Computed values

Formula  Symmetry  System  Theory  Remark  Result
Ga3BAsSb2P  Pm  -  DFT-r2SCAN  -  DOS within ~0.2 eV of E_F 0.038 states/eV per atom
K3La3S3TeSe2  Cm  -  MS2  -  computed energy gap 2.43 eV
rhombohedral AuLaMn2  R3m, #160  -  DFT-r2SCAN  not the ground state  computed energy gap 0.00 eV
Ag  Fm-3m  +3% biaxial strain in the (111) plane, other dimensions held  HSEsol  -  DOS within ~0.2 eV of E_F 0.242 states/eV per atom; Fermi velocity averaged over the Fermi surface 15.98 10⁵ m/s